First-principles data

amorphous CaMgSi2O6, reaction Ca-O + H2O → Ca-OH + H-O of one molecule with one Ca-O bond, at one 2.24 Å bond picked for a low transition state, with the attacked Ca bonded to 5 O, and the leaving O to 1 Si, 1 Mg and 1 Ca at angles of 99° and 107° to the bond by r2SCAN on r2SCAN+rVV10 geometries (remark: the same calculation in r2SCAN+rVV10 missed its lab check on reaction energies; a learned potential made the glass; other bonds change too; the search is unsure in glasses with a metal; the attacked bond doesn't fully break) -> reaction energy relative to the gas-phase molecule and the pristine glass (negative = exothermic) -0.77 eV
surface step CHCHCHCHCH* + O* → CHCHCHCHC* + OH* on the (110) face of tungsten by RPBE//rev-vdW-DF2 (remark: not checked against measurements) -> reaction energy for separately adsorbed reactants and products 0.61 eV
*C<sub>6</sub>H<sub>6</sub> + *O → *cyclo[CCHCHCHCHCH] + *OH on the (111) facet of Ir by r2SCAN+rVV10//rev-vdW-DF2 (remark: not checked against measurements) -> reaction energy for separately adsorbed reactants and products 0.76 eV
otherwise hydrogen-terminated Ge(001) 2x1 surface whose outermost substrate layer is Si, reaction Cl* + H* → HCl(g) (recombinative desorption; both atoms leave one Si atom) with both atoms from the first of two neighbouring top atoms that aren't dimerised (SiH-Cl and SiH-H), lateral cell area of 2.56 nm² by HSE06-D3(BJ)//r2SCAN+rVV10 with a CCSD(T) cluster correction (remark: not checked against measurements) -> energy change of reaction, final state = separated products 2.54 eV, surface reaction energy excluding product desorption 2.38 eV, desorption energy of the gas-phase product 0.16 eV
reaction CH* → C* + H* on Si-terminated HfSi(210) (axes b < c < a) by r2SCAN+rVV10//rev-vdW-DF2 (remark: not checked against measurements; the surface itself rearranges) -> reaction energy for separately adsorbed reactants and products 1.17 eV
on Ru(10-15), the step Ru(cyclo-CCHCHCHCHCH)(a) → Ru(a) + cyclo-CCHCHCHCHCH(a) by RPBE//rev-vdW-DF2 (remark: this method puts whole depositions too far uphill) -> reaction energy for separately adsorbed reactants and products 0.08 eV
amorphous Si3N4 with 4.3 NH2 and 4.3 NH per nm², reaction N-H* + CoCp2 → N-Co(C5H5)* + CpH (CoCp2 = bis(cyclopentadienyl)cobalt), 1.16 nm² cell by HSE06-D3(BJ)//r2SCAN+rVV10 (remark: not checked against measurements; its edge-sharing tetrahedra may be unusually reactive; its electronic state is in doubt; one patch of a glass that a learned potential made; the slab has a lower form) -> reaction energy from the separated reactants to the separated products 0.70 eV, E<sub>des</sub> of the gaseous product 0.83 eV
Si(001) surface with a 2×1 surface unit cell and F termination, reaction H(g) + F* → HF(g) (abstraction by a radical) at a surface Si atom, lateral cell area of 2.36 nm² by ωB97M-V//r2SCAN+rVV10 (remark: not checked against measurements) -> reaction energy from separated reactants to separated products -0.16 eV